## scandium-doped wurtzite AlN, 25% of cation sites, column-ordered along the c direction, relaxed lattice, Al36Sc12N48 simulation cell
r2SCAN+rVV10 results
remark: this method missed its lab check
optical dielectric constant normal to the c-axis: 4.81
high-frequency dielectric constant parallel to the c axis: 4.98

## wurtzite AlN with Ga on 16.7% of the cation sites and Lu on 16.7% of the cation sites, stress-free, one quasi-random Al32Ga8Lu8N48 cell
PBEsol results
remark: the same calculation in r2SCAN+rVV10 missed its lab check
optical dielectric constant normal to the c-axis: 5.26
high-frequency dielectric constant parallel to the c axis: 5.44

## Mg/Ta co-substituted wurtzite AlN with cation-site fractions of 25% Mg and 12.5% Ta, (0001) film, in-plane biaxial strain 0%, a single quasi-random Al30Mg12Ta6N48 configuration
PBEsol results
remark: the same calculation in r2SCAN+rVV10 missed its lab check
optical dielectric constant normal to the c-axis: 5.19
high-frequency dielectric constant parallel to the c axis: 5.63

## wurtzite AlN doped with 27.1% Sc on the cation sites, (0001) film, in-plane biaxial strain +1%, a single quasi-random Al35Sc13N48 configuration
r2SCAN results
remark: the same calculation in r2SCAN+rVV10 missed its lab check
optical dielectric constant normal to the c-axis: 4.84
high-frequency dielectric constant parallel to the c axis: 5.06

## wurtzite GaN doped with 8.33% Y on the cation sites, (0001) film, in-plane biaxial strain 0%, a single quasi-random Ga44Y4N48 configuration
LDA results
remark: the same calculation in r2SCAN+rVV10 missed its lab check
optical dielectric constant normal to the c-axis: 5.90
high-frequency dielectric constant parallel to the c axis: 6.05

## In-doped wurtzite ZnO with In on 4.17% of cation sites and charge-compensating vacancies on 2.08% of cation sites, zero stress, one Zn45In2O48 special quasirandom structure (SQS)
r2SCAN+rVV10 results
remark: this method missed its lab check
optical dielectric constant normal to the c-axis: 4.45
high-frequency dielectric constant parallel to the c axis: 4.50

## Ca/Si co-substituted wurtzite AlN with cation-site fractions of 8.33% Ca and 8.33% Si, zero stress, one Al40Ca4Si4N48 special quasirandom structure (SQS)
r2SCAN+rVV10 results
remark: this method missed its lab check
optical dielectric constant normal to the c-axis: 4.35
high-frequency dielectric constant parallel to the c axis: 4.52

## wurtzite GaN doped with 50% Sc on the cation sites, (0001) film, in-plane biaxial strain -2%, a single quasi-random Ga24Sc24N48 configuration
PBEsol results
remark: the same calculation in r2SCAN+rVV10 missed its lab check
optical dielectric constant normal to the c-axis: 6.32
high-frequency dielectric constant parallel to the c axis: 6.59

## Zn/Si co-substituted wurtzite AlN with cation-site fractions of 16.7% Zn and 16.7% Si, zero stress, one Al32Zn8Si8N48 special quasirandom structure (SQS)
r2SCAN results
remark: the same calculation in r2SCAN+rVV10 missed its lab check
optical dielectric constant normal to the c-axis: 4.45
high-frequency dielectric constant parallel to the c axis: 4.64

## wurtzite Zn0.67Mg0.33O with La on 8.33% of the cation sites and compensating vacancies on 4.17% of the cation sites, stress-free, one quasi-random Zn26Mg16La4O48 cell
r2SCAN+rVV10 results
remark: this method missed its lab check
optical dielectric constant normal to the c-axis: 3.68
high-frequency dielectric constant parallel to the c axis: 3.77

## Ge-doped wurtzite Al0.67Sc0.33N with Ge on 6.25% of cation sites and charge-compensating vacancies on 2.08% of cation sites, zero stress, one Al28Sc16Ge3N48 special quasirandom structure (SQS)
LDA results
remark: the same calculation in r2SCAN+rVV10 missed its lab check
optical dielectric constant normal to the c-axis: 5.47
high-frequency dielectric constant parallel to the c axis: 5.74

## wurtzite Al0.67Sc0.33N doped with 8.33% B on the cation sites, (0001) film, in-plane biaxial strain -1%, a single quasi-random Al28Sc16B4N48 configuration
r2SCAN results
remark: the same calculation in r2SCAN+rVV10 missed its lab check
optical dielectric constant normal to the c-axis: 5.08
high-frequency dielectric constant parallel to the c axis: 5.29

## wurtzite Al0.67Sc0.33N with Lu on 8.33% of the cation sites, stress-free, one quasi-random Al28Sc16Lu4N48 cell
r2SCAN results
remark: the same calculation in r2SCAN+rVV10 missed its lab check
optical dielectric constant normal to the c-axis: 5.15
high-frequency dielectric constant parallel to the c axis: 5.37

## Na/Y co-substituted wurtzite ZnO with cation-site fractions of 8.33% Na and 8.33% Y, zero stress, one Zn40Na4Y4O48 special quasirandom structure (SQS)
r2SCAN results
remark: the same calculation in r2SCAN+rVV10 missed its lab check
optical dielectric constant normal to the c-axis: 4.09
high-frequency dielectric constant parallel to the c axis: 4.12

## Hf-doped wurtzite AlN with Hf on 6.25% of cation sites and charge-compensating vacancies on 2.08% of cation sites, (0001) film, in-plane biaxial strain -2%, a single quasi-random Al44Hf3N48 configuration
r2SCAN results
remark: the same calculation in r2SCAN+rVV10 missed its lab check
optical dielectric constant normal to the c-axis: 4.35
high-frequency dielectric constant parallel to the c axis: 4.58

## Be/Hf co-substituted wurtzite AlN with cation-site fractions of 16.7% Be and 16.7% Hf, zero stress, one Al32Be8Hf8N48 special quasirandom structure (SQS)
r2SCAN+rVV10 results
remark: this method missed its lab check
optical dielectric constant normal to the c-axis: 4.89
high-frequency dielectric constant parallel to the c axis: 5.12

## Sr/Zr co-substituted wurtzite AlN with cation-site fractions of 12.5% Sr and 12.5% Zr, zero stress, one Al36Sr6Zr6N48 special quasirandom structure (SQS)
HSE06 results
remark: the same calculation in r2SCAN+rVV10 missed its lab check
optical dielectric constant normal to the c-axis: 4.81
high-frequency dielectric constant parallel to the c axis: 4.95

## wurtzite-structure AlN with an overall cation-site Sc fraction of 50% and the dopants placed only in every other basal plane, relaxed lattice, Al24Sc24N48 simulation cell
HSE06 results
remark: the same calculation in r2SCAN+rVV10 missed its lab check
optical dielectric constant normal to the c-axis: 5.11
high-frequency dielectric constant parallel to the c axis: 5.07

## wurtzite AlN with Er on 25% of the cation sites, stress-free, one quasi-random Al36Er12N48 cell
LDA results
remark: the same calculation in r2SCAN+rVV10 missed its lab check
optical dielectric constant normal to the c-axis: 5.31
high-frequency dielectric constant parallel to the c axis: 5.45

## Ca/Hf co-substituted wurtzite AlN with cation-site fractions of 8.33% Ca and 8.33% Hf, (0001) film, in-plane biaxial strain -2%, a single quasi-random Al40Ca4Hf4N48 configuration
LDA results
remark: the same calculation in r2SCAN+rVV10 missed its lab check
optical dielectric constant normal to the c-axis: 4.93
high-frequency dielectric constant parallel to the c axis: 5.20

## In/La co-substituted wurtzite AlN with cation-site fractions of 12.5% In and 12.5% La, zero stress, one Al36In6La6N48 special quasirandom structure (SQS)
r2SCAN+rVV10 results
remark: this method missed its lab check
optical dielectric constant normal to the c-axis: 5.23
high-frequency dielectric constant parallel to the c axis: 5.38

## P-doped wurtzite Al0.75Sc0.25N (4.17% anion substitution), zero stress, one Al36Sc12P2N46 special quasirandom structure (SQS)
HSE06 results
remark: the same calculation in r2SCAN+rVV10 missed its lab check
optical dielectric constant normal to the c-axis: 4.82
high-frequency dielectric constant parallel to the c axis: 5.04

## wurtzite GaN with Mg on 25% of the cation sites and Ta on 12.5% of the cation sites, stress-free, one quasi-random Ga30Mg12Ta6N48 cell
r2SCAN+rVV10 results
remark: this method missed its lab check
optical dielectric constant normal to the c-axis: 5.52
high-frequency dielectric constant parallel to the c axis: 5.74

## wurtzite AlN doped with 4.17% B on the cation sites, (0001) film, in-plane biaxial strain -3%, a single quasi-random Al46B2N48 configuration
PBEsol results
remark: the same calculation in r2SCAN+rVV10 missed its lab check
optical dielectric constant normal to the c-axis: 4.51
high-frequency dielectric constant parallel to the c axis: 4.82

## w-Al0.83Sc0.17N with 12.5% O on the anion sublattice and 4.17% compensating vacancies on the cation sublattice, zero stress, one Al38Sc8N42O6 special quasirandom structure (SQS)
LDA results
remark: the same calculation in r2SCAN+rVV10 missed its lab check
optical dielectric constant normal to the c-axis: 4.66
high-frequency dielectric constant parallel to the c axis: 4.92

## wurtzite AlN doped with 16.7% In on the cation sites, (0001) film, in-plane biaxial strain +3%, a single quasi-random Al40In8N48 configuration
r2SCAN+rVV10 results
remark: this method missed its lab check
optical dielectric constant normal to the c-axis: 4.70
high-frequency dielectric constant parallel to the c axis: 4.84

## Ca/Zr co-substituted wurtzite Al0.75Sc0.25N with cation-site fractions of 2.08% Ca and 2.08% Zr, zero stress, one Al34Sc12ZrCaN48 special quasirandom structure (SQS)
HSE06 results
remark: the same calculation in r2SCAN+rVV10 missed its lab check
optical dielectric constant normal to the c-axis: 4.69
high-frequency dielectric constant parallel to the c axis: 4.87

## Li/Ti co-substituted wurtzite GaN with cation-site fractions of 12.5% Li and 25% Ti, zero stress, one Ga30Ti12Li6N48 special quasirandom structure (SQS)
LDA results
remark: the same calculation in r2SCAN+rVV10 missed its lab check
optical dielectric constant normal to the c-axis: 6.60
high-frequency dielectric constant parallel to the c axis: 7.04

## boron-doped wurtzite AlN, 8.33% of cation sites, column-ordered along the c direction, relaxed lattice, Al44B4N48 simulation cell
r2SCAN+rVV10 results
remark: this method missed its lab check
optical dielectric constant normal to the c-axis: 4.26
high-frequency dielectric constant parallel to the c axis: 4.45

## Zn/Zr co-substituted wurtzite AlN with cation-site fractions of 16.7% Zn and 16.7% Zr, (0001) film, in-plane biaxial strain -1%, a single quasi-random Al32Zn8Zr8N48 configuration
r2SCAN+rVV10 results
remark: this method missed its lab check
optical dielectric constant normal to the c-axis: 5.24
high-frequency dielectric constant parallel to the c axis: 5.43

## Ca/Si co-substituted wurtzite AlN with cation-site fractions of 16.7% Ca and 16.7% Si, (0001) film, in-plane biaxial strain -1%, a single quasi-random Al32Ca8Si8N48 configuration
PBEsol results
remark: the same calculation in r2SCAN+rVV10 missed its lab check
optical dielectric constant normal to the c-axis: 4.88
high-frequency dielectric constant parallel to the c axis: 5.05

## wurtzite ZnO doped with 33.3% Mg on the cation sites, (0001) film, in-plane biaxial strain -1%, a single quasi-random Zn32Mg16O48 configuration
r2SCAN results
remark: the same calculation in r2SCAN+rVV10 missed its lab check
optical dielectric constant normal to the c-axis: 3.62
high-frequency dielectric constant parallel to the c axis: 3.71